DFT results

compound	space group	system	method	computed energy band gap [eV]
B2Cl3I3	Pm	at 3 GPa	r²SCANh	3.57
ordered In0.6Ga0.4P0.4Sb0.6	C2	under biaxial strain of +0.8% in the (010) plane	HSE06	0.78
ordered Cs0.5Rb0.5GaS2	C2	-	PBEsol	3.03
TaCrC	P3m1	-	OFR2	0.00